Calculated properties

An O atom (bonded to 1 In and 2 Ga; to 2 In and 2 Ga without the defect; 3.28 Å from the defect) at an O vacancy (charge +2; the missing O was bonded to 2 In and 1 Ga; nearest metals Ga at 2.0 Å, In at 2.5 Å, In at 3.0 Å, In at 3.2 Å and Ga at 3.4 Å) in amorphous In-Ga-O with In:Ga = 3:1 was studied in HSE06 on r2SCAN geometries (remark: such values missed their lab check; a learned potential made the glass; includes a lasting rearrangement of the glass), where its C_Q (e²qQ/h) of ¹⁷O equals 2.45 MHz. Within r²SCAN, near-interfacial H_i defect in an a-La₂O₃/a-SiO₂ stack (z = 1.6 Å into a-La₂O₃ (z = 0 at interface 2), bonding neighbors: q = +1, 1 La + 1 O, and q = -1, 4 La) (remark: one site in one model; includes a wider rearrangement of the stack; not converged with the cell's size; its depth differs with its charge; the same calculation in HSE06 missed its lab check) is found to have a Fermi level above the amorphous La₂O₃ VBM at which charge states +1 and -1 have equal formation energy of 2.46 eV. Within r2SCAN molecular dynamics, the recoil ejection of H from the surface of Si0.5Ge0.5(100)-(2×1), with one H on each dimer atom, then modified (added HCl: 1.6 per nm²) (kick along the outward normal to the H atom, which has 1 H-Ge bond to the surface and lies 0.49 Å below the highest atom, 1.22 nm² cell at 0 K, one trajectory after a recoil of 3.315 eV) is found to have an upward displacement of the H atom at 2.26 fs of 0.53 Å, an upward displacement of the H atom at 5.29 fs of 1.05 Å, an upward displacement of the H atom at 9.86 fs of 1.56 Å and an upward displacement of the H atom at 16.39 fs of 2.06 Å. Within PBEsol ΔSCF on r2SCAN+rVV10 geometries, a C atom (in C3H8AlO2; bonded to 3 H and C; one of 2 alike) of the adsorbed product of the step O-AlMe(OiPr)* + H2O → O-Al(OH)(OiPr)* + CH4 (earlier: AlMe2(OiPr) monomer binds at O-H and loses Me as CH4) on hydroxylated hexagonal La2O3(0001), with 10.0 OH per nm² (coverage 0.83 per nm²) (remark: its lab check passed, but had no case like this; one of several forms of this termination; the surface is metastable, as it has a lower form; the product may have lower forms; a little less sure, as it converged slowly) is found to have a C 1s core-level binding energy (CLBE, from the surface's pre-adsorption vacuum level, aligned to one measured peak) of 288.71 eV. The N–Cu complex (N(O)–Cuᵢ) in monoclinic hafnium oxide (P2₁/c, monoclinic) (charge +2, on the O site with 3 Hf at 2.04 to 2.14 Å, atom: N with 1 Cu at 1.84 Å and 3 Hf at 2.15 to 2.20 Å, part of the defect) was studied in PBEsol ΔSCF on r2SCAN geometries (remark: such values missed their lab check), where its N 1s core-level binding energy shift relative to substitutional N on the O site in charge state -1 equals 1.39 eV. an excess Ir atom in non-crystalline Si₂N₂O (most stable site in each amorphous cell, cell-averaged) was studied in r²SCAN (remark: not checked against measurements; a learned potential made the glass; the guest binds to a flaw of the glass in some cells), where its charge-state transition level (+/0) referenced to the VBM equals 0.35 eV and its charge-state transition level (0/-) referenced to the VBM equals 1.55 eV. Within PBEsol, randomly placed Mg atoms on Al sites in Al (Fm-3m) (25.0 per 100 lattice sites) is found to have a closest Mg···Mg contact of 2.88 Å, a d_min(Mg–Al) of 2.84 Å and a closest Al···Al contact of 2.78 Å. Within ωB97X-D3(BJ), the product complex of the gas-phase protolysis Ti(N(CH3)2)2Cl2 + HCOOH → Ti(N(CH3)2)(HCOO)Cl2 + HN(CH3)2 (multiplicity: singlet) is found to have a distance between the H and N atoms that become bonded in the reaction of 1.02 Å and a bond order (Mayer) of the H–N bond formed on going from reactants to products of 0.94. A free-standing 0.44 nm diameter [110] nanowire of tetragonal Al₃Os₂ (I4/mmm, tetragonal) (wire stoichiometry Al₃Os₂, 5 atoms in the 1D unit cell) was studied in r²SCAN, where its bond deficit of the ideal cut normalised to the bulk bond count (r_cut = 3.2 Å) equals 60 % and its ratio of undercoordinated to total atoms Nuc/N_tot for the ideal bulk truncation equals 100 %. solid C24H43O5Sb (SMILES CC[O][Sb]12([O]C(C(C)(C)C)=CC(C(C)(C)C)=[O+]1)[O]C(C(C)(C)C)=C[C-](C(C)(C)C)[O]2) (ordered model of a disordered molecular solid, C2/c symmetry, primitive-cell Z = 4) was studied in rev-vdW-DF2 (remark: this method missed its lab check on differences between like compounds; this functional's sublimation energies depend on the pseudopotentials), where its sublimation energy at 0 K without ZPE equals 147.2 kJ/mol, its approximate solid-to-gas enthalpy change at 298 K (static energy change − 2RT) equals 142.2 kJ/mol, its cohesive energy of the crystal relative to unrelaxed molecules equals 153.4 kJ/mol and its energy of the gas-phase optimised molecule relative to the isolated molecule in its crystal conformation equals -6.2 kJ/mol. Within RPBE, SiC (P63mc) (6H polytype, in tension along [10-10], other stresses relaxed) (remark: not checked against measurements) is found to have a nominal tensile strain at the stress maximum of 17.5 %. Within PBEsol on rescaled r2SCAN geometries, the C-P pair (interstitial C and P on Mo's site) in cubic molybdenum (Im3̄m, cubic) (108-site supercell, pair separation 3.54 Å, 2 common host neighbors, C coordinated by 6 Mo) (remark: not checked against measurements; the interaction reaches far, so further shells and periodic images may matter) is found to have a binding energy Eb (positive values indicate an attractive interaction) of 0.117 eV. Within HSE06, a Si dangling bond (three O back bonds) near the SiO₂/Si(001) interface (model 2) (2.6 Å into the amorphous SiO2 from interface 1, total charge 0, reaction: Si• + H2O → Si-OH + H) (remark: one path at one site in one model; the bonds that change differ from those named; not checked against measurements) is found to have an ETS relative to neutral DB + H₂O(g) of 0.54 eV. Within r²SCAN, the Hf–H complex (Hf(Al)–Hᵢ) in θ-alumina (ground-state configuration in each charge state) (remark: the pair may not be bound; not checked against measurements) is found to have a relaxation volume for q = +2, EF at the VBM of 14.4 Å3, a charge-state +2 relaxation volume, Fermi level pinned to the conduction band edge of 28.8 Å3, a dE_f/dε_∥ ((001) biaxial strain, tension positive, charge state +2, EF = E_VBM) of -284 meV/% and a ∂E_form/∂ε for [100] uniaxial loading with free lateral relaxation, tensile strain positive, charge +2, Fermi energy at the VBM of -72 meV/%. Within PBEsol, Ti substituted at Cu sites of the θ-CuAl₂(001)/TiN(001) coincidence interface, Al-terminated on the θ-CuAl₂ side (areal solute density 1/0.72 nm⁻², commensurate 1:4 surface cells, θ = 0°, ε(TiN) = 0.3%, 0.3%) (remark: the same calculation in r2SCAN missed its lab check; an idealized interface, with no sites tried inside the TiN; may depend strongly on the coverage) is found to have a solute-induced change in the work of separation per solute atom in the Rice-Wang model, solute on the CuAl₂ side after fracture (negative = embrittling) of 0.21 eV. A substitutional Sc impurity at the Mo site (ScMo) in cubic AlMo₃ (Pm3̄n, cubic) was studied in r²SCAN (remark: not checked against measurements), where its solution energy of Sc relative to bulk Sc and bulk Mo equals 0.52 eV. Ge on Si's site near the interface of HfO2/SiO2 on Si(001) (0.7 Å into the amorphous SiO2 from interface 2, the first interface of SiO2 with HfO2, at a site bonded to 4 O) was studied in HISS (remark: one site in one model; shallow levels aren't counted; includes a wider rearrangement of the stack), where its preferred charge state for a Fermi level at the Si valence-band edge equals 0.00 e and its stable charge state at the Si CBM equals -2 e. the gas-phase dissociation MnCp(CO)(N2) → Mn(CO)(N2) + Cp was studied in r2SCAN-D4//ωB97X-D3(BJ) (remark: not checked against measurements; a ground state's spin is unsure), where its ΔE_diss(0 K) equals 3.32 eV. BH₃ on ruthenium(101̄5) with a Me-amd precoverage of 2.4 per nm² (1.69 nm² cell, Me-amd: N,N'-dimethylacetamidinate) was studied in r2SCAN+rVV10//rev-vdW-DF2 (remark: the same calculation in rev-vdW-DF2 missed its lab check on clean surfaces; the clean surface's cell may differ in width), where its change in adsorbate binding energy from the clean surface (positive = weakened, negative = strengthened) equals 0.27 eV. the reaction cyclo[CH(SiCl3)CHCHCHCH]* → (Cp)* + SiCl3* on Si/Ti-terminated C54-TiSi2(131) (axes a < b < c) was studied in RPBE//rev-vdW-DF2 (remark: not checked against measurements), where its reaction energy with each species adsorbed separately equals -2.03 eV. An Os interstitial (Osᵢ) in tetragonal dimolybdenum nitride (I4₁/amd, tetragonal) was studied in r²SCAN (remark: not checked against measurements; the host's order may not be its lowest; the perfect host can distort, which makes this less sure; the ideal crystal is unstable in this method; a lower, disordered structure isn't counted), where its Os defect formation energy (reference: elemental bulk Os) equals 6.20 eV. Within RPBE//rev-vdW-DF2, AlH(CH3) adsorbed on Al-terminated θ-CuAl2(001) precovered with 2.2 Me-amd per nm² (1.83 nm² cell, Me-amd: N,N'-dimethylacetamidinate) (remark: the same calculation in rev-vdW-DF2 missed its lab check on clean surfaces; the layer has a lower arrangement that the search missed; the clean surface's cell may differ in width) is found to have a change in adsorbate binding energy from the clean surface (positive = weakened, negative = strengthened) of 0.22 eV. Te on O's site in bixbyite In2O3 (Ia-3) (charge +1, spin 1/2, about C1 symmetry, nucleus: Te with 1 O at 2.25 Å and 4 In at 2.55 to 3.06 Å, part of the defect and with the most spin) was studied in r2SCAN on HSE06 geometries (remark: this charge is never the stable one), where its integrated spin magnetization in the atom's Voronoi volume equals 0.339 electrons. Ca on Zr's site next to F on O's site in monoclinic ZrO2 (P21/c) (charge 0, spin 1/2, on the O site with 3 Zr at a mean 2.09 Å, about C1 symmetry, nucleus: F with 2 Zr at 2.11 to 2.25 Å and 1 Ca at 2.23 Å, part of the defect, 2.95 Å from the atom with the most spin) was studied in PBEsol on HSE06 geometries (remark: this charge is never the stable one; in a test radical the isotropic part was over 25% off the all-electron value), where its isotropic part of the fluorine-19 hyperfine coupling equals -0.66 MHz and its axial component b of the fluorine-19 hyperfine interaction (A∥ = a_iso + 2b) equals 3.25 MHz.